Simulation summary

Q: What does LAK on r2SCAN geometries give for an O atom (bonded to 3 Ga; 3.81 Å from the defect) at interstitial H (charge +1; as a hydroxyl; nearest metals Ga at 2.5 Å, Ga at 2.6 Å, In at 2.8 Å, Ga at 2.8 Å and Ga at 2.8 Å) in amorphous indium gallium oxide with an atomic In:Ga ratio of 1:5 (remark: such values missed their lab check; a learned potential made the glass; includes a lasting rearrangement of the glass)?
A: The NQCC C_Q for ¹⁷O is 4.71 MHz.

Task: estimate the DFT (r2SCAN) result for an O atom (bonded to 1 In and 2 Ga at 1.84 to 2.24 Å) in In-Ga-Zn oxide (amorphous, 3:2:1 metal atomic ratio) (no defects, quench #6) (remark: such values missed their lab check; a learned potential made the glass).
Answer: NQCC C_Q for ¹⁷O 5.04 MHz and η (EFG) 0.18

Q: What does HSE06 on r2SCAN geometries give for an O atom (bonded to 1 In, 1 Ga and 1 Zn; 3.65 Å from the defect) at an O vacancy with one H 3.4 Å away (charge -1; as H on metal; the missing O was bonded to 1 Ga and 3 Zn; the metals nearest to the vacant site are Zn at 1.5 Å, Ga at 1.6 Å, Zn at 2.8 Å, Zn at 3.3 Å and Zn at 3.4 Å) in In-Ga-Zn oxide (amorphous, 1:1:2 metal atomic ratio) (remark: such values missed their lab check; a learned potential made the glass; metals trap two of the electrons, and in HSE06 such forms are almost never as stable as charge +1)?
A: The NQCC C_Q for ¹⁷O is 3.26 MHz.

Task: estimate the LAK on r2SCAN geometries result for an O atom (bonded to 3 Ga; 3.10 Å from the defect) at an O vacancy (charge +2; the missing O was bonded to 4 Ga; nearest metals Ga at 2.0 Å, Ga at 2.1 Å, Ga at 2.3 Å, Ga at 2.4 Å and Ga at 3.6 Å) in amorphous Ga-Zn oxide (Ga:Zn = 5:1) (remark: such values missed their lab check; a learned potential made the glass).
Answer: NQCC C_Q for ¹⁷O 4.74 MHz

Q: What does LAK on r2SCAN geometries give for an O atom (bonded to 4 Zn; 3.10 Å from the defect) at an O vacancy (charge +2; the missing O was bonded to 4 Zn; nearest metals Zn at 2.3 Å, Zn at 2.4 Å, Zn at 2.6 Å, Zn at 3.3 Å and Zn at 3.4 Å) in amorphous gallium zinc oxide with an atomic Ga:Zn ratio of 1:5 (remark: such values missed their lab check; a learned potential made the glass)?
A: The NQCC C_Q for ¹⁷O is -1.26 MHz.

Task: estimate the DFT (r2SCAN) result for an O atom (bonded to 3 In and 1 Ga; 3.09 Å from the defect) at an O vacancy (charge 0; the missing O was bonded to 4 In; nearest metals In at 1.6 Å, In at 2.2 Å, In at 2.2 Å, In at 2.6 Å and In at 3.6 Å) in amorphous indium gallium oxide with an atomic In:Ga ratio of 2:1 (remark: such values missed their lab check; a learned potential made the glass).
Answer: NQCC C_Q for ¹⁷O 3.01 MHz and η (EFG) 0.70

Task: estimate the DFT (r2SCAN) result for an O atom (bonded to 1 In and 2 Ga; 3.95 Å from the defect) at an O vacancy with two H 2.2 and 4.7 Å away (charge +2; as one H on metal and a hydroxyl; the missing O was bonded to 2 In, 1 Ga and 1 Zn; the metals nearest to the vacant site are Zn at 2.0 Å, Ga at 2.1 Å, In at 2.5 Å, In at 2.9 Å and Ga at 3.2 Å) in In-Ga-Zn oxide (amorphous, 1:2:1 metal atomic ratio) (remark: such values missed their lab check; a learned potential made the glass).
Answer: NQCC C_Q for ¹⁷O 4.84 MHz and η (EFG) 0.40

Q: What does DFT (r2SCAN) give for an O atom (bonded to 2 In and 2 Zn; 2.12 Å from the defect) at an O vacancy holding one H (charge -1; as H on metal; the missing O was bonded to 3 In and 1 Zn; nearest metals In at 1.6 Å, In at 2.0 Å, Zn at 2.3 Å, In at 2.7 Å and In at 3.6 Å) in amorphous indium zinc oxide with an atomic In:Zn ratio of 1:3 (remark: such values missed their lab check; a learned potential made the glass; it may ionize in a larger cell; metals trap two of the electrons, and in HSE06 such forms are almost never as stable as charge +1; the sign means little, as η is near 1)?
A: The NQCC C_Q for ¹⁷O is -2.36 MHz and the η (EFG) is 0.97.